crystal  space group  system  measured  functional  result
La-123 (La-123)  -  -  a = 3.923, c = 11.782 Å (La-123 structure, X-ray diffraction, on the paper's own axes)  PBE  unit-cell parameter a 3.911 Å; unit-cell edge length b 3.969 Å; unit cell dimension c 11.92 Å
InGa₃Sb₄  Amm2  point defect Sn_Sb (next to 2 Ga and 2 In), 25% Sn substitution  -  PBE  unit-cell parameter a 4.395 Å; unit-cell edge length b 9.049 Å; unit cell dimension c 12.65 Å; doped-site bond distance d_avg, averaged over the 4 nearest neighbours 2.746 Å; per-atom volume change ΔV/V0 -0.038 %
Ga₃Al₃PAs₅  P3m1  point defect Sn_As (site 5 of 5), 20% Sn substitution  -  PBE  unit-cell parameter a 4.029 Å; unit cell dimension c 20.57 Å; doped-site bond distance d_avg, averaged over the 4 nearest neighbours 2.703 Å; per-atom volume change ΔV/V0 4.017 %
Hf4ZrN5  I4/mmm  Sn substituting for Hf (site 2 of 2), 12.5% Sn  -  PBEsol  unit-cell parameter a 3.200 Å; unit cell dimension c 22.79 Å; doped-site bond distance d_avg, averaged over the 6 nearest neighbours 2.289 Å; per-atom volume change ΔV/V0 2.224 %
sinoite (disilicon dinitride oxide)  -  point defect S_N, sublattice concentration 1/16  -  PBE  unit-cell parameter a 9.127 Å; unit-cell edge length b 5.538 Å; unit cell dimension c 4.926 Å; doped-site bond distance d_avg, averaged over the 3 nearest neighbours 2.231 Å; per-atom volume change ΔV/V0 2.144 %
SbNi₂AlO₆  R3  -  -  PBE  unit-cell parameter a 5.097 Å; unit cell dimension c 13.66 Å
Na₂LiGa₃S₃Se₃  P31m  -  -  PBE  unit-cell parameter a 6.430 Å; unit cell dimension c 6.725 Å; calculated density 4.104 g cm⁻³; mean nearest-neighbor separation 2.611 Å; separation of the closest pair of atoms 2.535 Å
NiAuSn₆Bi₂  C2  point defect In_Sn (site 1 of 3), 16.7% In substitution  -  PBEsol  unit-cell parameter a 6.496 Å; unit-cell edge length b 11.67 Å; unit cell dimension c 6.464 Å; doped-site bond distance d_avg, averaged over the 7 nearest neighbours 3.038 Å; per-atom volume change ΔV/V0 -0.555 %
AuGaAl  R-3m  point defect Ag_Au, sublattice concentration 1/8  -  PBEsol  unit-cell parameter a 4.270 Å; unit cell dimension c 20.92 Å; doped-site bond distance d_avg, averaged over the 8 nearest neighbours 2.615 Å; per-atom volume change ΔV/V0 0.019 %
Mg₄GeSiO₈  P3m1  -  -  PBE  unit-cell parameter a 6.050 Å; unit cell dimension c 4.911 Å
MgMn₃F₈  Immm  -  -  PBE  unit-cell parameter a 6.535 Å; unit-cell edge length b 6.895 Å; unit cell dimension c 6.898 Å
In₂Ga₂As₃Sb  R3m  point defect Fe_Ga (site 2 of 2), sublattice concentration 1/8  -  PBEsol  unit-cell parameter a 4.199 Å; doped-site bond distance d_avg, averaged over the 4 nearest neighbours 2.410 Å; per-atom volume change ΔV/V0 -1.183 %